Compound, Case, Method, Remark, "⟨ICOHP⟩ of Br–Ga bonds, added Br bound to 1 Ga [eV]", Mean Br-Ga bond order (ICOBI) for added Br bonded to 1 Ga
GaN(0001) (initially 0.75 ML OH + 0.25 ML H₂O filling the Ga top sites) with 1.0 Br atoms per nm² in place of OH, 1.05 nm² cell, r2SCAN+rVV10, from a provisional projection; the polar slab has an unscreened field; the starting surface has a lower form, -5.82, 0.80